Simulation summary

Task: estimate the r²SCAN result for Ga₄IrRuY₂ [Amm2, No. 38].
Answer: partial DOS of Y 4d states at EF per eV and Y atom 0.78, partial DOS of Ru 4d states at EF per eV and Ru atom 1.13, partial DOS of Ir 5d states at EF per eV and Ir atom 0.58, partial DOS of Ga 4s states at EF per eV and Ga atom 0.043 and partial DOS of Ga 4p states at EF per eV and Ga atom 0.46

Task: estimate the r²SCAN result for Ge₃MgPd₄Y₂ [P4̄m2, No. 115].
Answer: partial DOS of Y 4d states at EF per eV and Y atom 0.80, partial DOS of Pd 4d states at EF per eV and Pd atom 0.29, partial DOS of Ge 4s states at EF per eV and Ge atom 0.033 and partial DOS of Ge 4p states at EF per eV and Ge atom 0.50

Q: What does r²SCAN give for RuScTa [I4/mmm, No. 139]?
A: The partial DOS of Sc 3d states at EF per eV and Sc atom is 0.85, the partial DOS of Ta 5d states at EF per eV and Ta atom is 0.49 and the partial DOS of Ru 4d states at EF per eV and Ru atom is 0.32.

Q: What does r²SCAN give for AgGa₂Sr₂ [Amm2, No. 38]?
A: The partial DOS of Sr 4d states at EF per eV and Sr atom is 0.39, the partial DOS of Ag 4d states at EF per eV and Ag atom is 0.047, the partial DOS of Ga 4s states at EF per eV and Ga atom is 0.031 and the partial DOS of Ga 4p states at EF per eV and Ga atom is 0.65.

Task: estimate the r2SCAN+rVV10 result for Ag₃Cl₈Re [C222, No. 21].
Answer: partial DOS of Ag 4d states at EF per eV and Ag atom 0.50, partial DOS of Re 5d states at EF per eV and Re atom 0.56 and partial DOS of Cl 3p states at EF per eV and Cl atom 0.28

Task: estimate the r²SCAN result for Cu₂GdGe₂ [I4/mmm, No. 139].
Answer: partial DOS of Gd 5d states at EF per eV and Gd atom 0.36, partial DOS of Gd 4f states at EF per eV and Gd atom 0.044, partial DOS of Cu 3d states at EF per eV and Cu atom 0.084, partial DOS of Ge 4s states at EF per eV and Ge atom 0.018 and partial DOS of Ge 4p states at EF per eV and Ge atom 0.23

Q: What does r²SCAN give for La₄N₃S [R3̄m, No. 166]?
A: The partial DOS of La 5d states at EF per eV and La atom is 0.29, the partial DOS of La 4f states at EF per eV and La atom is 0.039, the partial DOS of N 2p states at EF per eV and N atom is 0.035 and the partial DOS of S 3p states at EF per eV and S atom is 0.022.

Task: estimate the r²SCAN result for Ge₂LaPdRh [P4/nmm, No. 129].
Answer: partial DOS of La 5d states at EF per eV and La atom 0.59, partial DOS of La 4f states at EF per eV and La atom 0.062, partial DOS of Rh 4d states at EF per eV and Rh atom 0.41, partial DOS of Pd 4d states at EF per eV and Pd atom 0.18, partial DOS of Ge 4s states at EF per eV and Ge atom 0.041 and partial DOS of Ge 4p states at EF per eV and Ge atom 0.29

Task: estimate the r²SCAN result for PtRh₂V [P4/mmm, No. 123].
Answer: partial DOS of V 3d states at EF per eV and V atom 1.21, partial DOS of Rh 4d states at EF per eV and Rh atom 0.72 and partial DOS of Pt 5d states at EF per eV and Pt atom 0.47

Q: What does r²SCAN give for La2Rh3IrGe4 [P-4m2]?
A: The partial DOS of La 5d states at EF per eV and La atom is 0.77, the partial DOS of La 4f states at EF per eV and La atom is 0.091, the partial DOS of Rh 4d states at EF per eV and Rh atom is 0.49, the partial DOS of Ir 5d states at EF per eV and Ir atom is 0.37, the partial DOS of Ge 4s states at EF per eV and Ge atom is 0.048 and the partial DOS of Ge 4p states at EF per eV and Ge atom is 0.42.

Task: estimate the r²SCAN result for CeIr3Si2 [Imma].
Answer: partial DOS of Ce 5d states at EF per eV and Ce atom 0.21, partial DOS of Ce 4f states at EF per eV and Ce atom 2.14, partial DOS of Ir 5d states at EF per eV and Ir atom 0.15 and partial DOS of Si 3p states at EF per eV and Si atom 0.075

Q: What does r²SCAN give for Cu₂GeMg₂ [C2/c, No. 15]?
A: The partial DOS of Cu 3d states at EF per eV and Cu atom is 0.064, the partial DOS of Ge 4s states at EF per eV and Ge atom is 0.042 and the partial DOS of Ge 4p states at EF per eV and Ge atom is 0.38.

Q: What does r²SCAN give for In₂RhZr [Cmcm, No. 63]?
A: The partial DOS of Zr 4d states at EF per eV and Zr atom is 0.50, the partial DOS of Rh 4d states at EF per eV and Rh atom is 0.16, the partial DOS of In 5s states at EF per eV and In atom is 0.019 and the partial DOS of In 5p states at EF per eV and In atom is 0.14.

Task: estimate the r2SCAN+rVV10 result for BiTaTe₂ [P1, No. 1].
Answer: partial DOS of Bi 6s states at EF per eV and Bi atom 0.013, partial DOS of Bi 6p states at EF per eV and Bi atom 0.30, partial DOS of Ta 5d states at EF per eV and Ta atom 0.47, partial DOS of Te 5s states at EF per eV and Te atom 0.009 and partial DOS of Te 5p states at EF per eV and Te atom 0.14

Q: What does r2SCAN+rVV10 give for In3Te4 [C2/m]?
A: The partial DOS of In 5s states at EF per eV and In atom is 0.18, the partial DOS of In 5p states at EF per eV and In atom is 0.067, the partial DOS of Te 5s states at EF per eV and Te atom is 0.012 and the partial DOS of Te 5p states at EF per eV and Te atom is 0.19.

Task: estimate the r²SCAN result for CoY₂Zn₂ [C2/m, No. 12].
Answer: partial DOS of Y 4d states at EF per eV and Y atom 0.82, partial DOS of Co 3d states at EF per eV and Co atom 0.51 and partial DOS of Zn 3d states at EF per eV and Zn atom 0.010

Task: estimate the r²SCAN result for Al₃C₆Zr₄ [P6₃/mmc, No. 194].
Answer: partial DOS of Zr 4d states at EF per eV and Zr atom 0.15, partial DOS of Al 3p states at EF per eV and Al atom 0.005 and partial DOS of C 2p states at EF per eV and C atom 0.044

Q: What does r²SCAN give for Cs3Ag2HgF9 [P-3m1]?
A: The partial DOS of Ag 4d states at EF per eV and Ag atom is 0.31, the partial DOS of Hg 5d states at EF per eV and Hg atom is 0.044 and the partial DOS of F 2p states at EF per eV and F atom is 0.056.

Task: estimate the r²SCAN result for FeLaNiP₂ [I4̄m2, No. 119].
Answer: partial DOS of La 5d states at EF per eV and La atom 0.65, partial DOS of La 4f states at EF per eV and La atom 0.13, partial DOS of Fe 3d states at EF per eV and Fe atom 0.78, partial DOS of Ni 3d states at EF per eV and Ni atom 0.50 and partial DOS of P 3p states at EF per eV and P atom 0.28

Q: What does r2SCAN+rVV10 give for BaBiCuSb [P4/nmm, No. 129]?
A: The partial DOS of Ba 5d states at EF per eV and Ba atom is 0.45, the partial DOS of Cu 3d states at EF per eV and Cu atom is 0.19, the partial DOS of Bi 6s states at EF per eV and Bi atom is 0.029, the partial DOS of Bi 6p states at EF per eV and Bi atom is 0.58, the partial DOS of Sb 5s states at EF per eV and Sb atom is 0.010 and the partial DOS of Sb 5p states at EF per eV and Sb atom is 0.64.

Task: estimate the r2SCAN+rVV10 result for Hf₃Te₄ [P6₃/m, No. 176].
Answer: partial DOS of Hf 5d states at EF per eV and Hf atom 0.63, partial DOS of Te 5s states at EF per eV and Te atom 0.007 and partial DOS of Te 5p states at EF per eV and Te atom 0.079

Task: estimate the r²SCAN result for Mo2Ga5 [P4/mbm].
Answer: partial DOS of Mo 4d states at EF per eV and Mo atom 1.13, partial DOS of Ga 4s states at EF per eV and Ga atom 0.020 and partial DOS of Ga 4p states at EF per eV and Ga atom 0.15

Q: What does r²SCAN give for CNZr₄ [Imma, No. 74]?
A: The partial DOS of Zr 4d states at EF per eV and Zr atom is 0.54, the partial DOS of C 2p states at EF per eV and C atom is 0.061 and the partial DOS of N 2p states at EF per eV and N atom is 0.057.

Q: What does r²SCAN give for Al₃AuLa₄ [P4/mmm, No. 123]?
A: The partial DOS of La 5d states at EF per eV and La atom is 0.87, the partial DOS of La 4f states at EF per eV and La atom is 0.092, the partial DOS of Au 5d states at EF per eV and Au atom is 0.18 and the partial DOS of Al 3p states at EF per eV and Al atom is 0.43.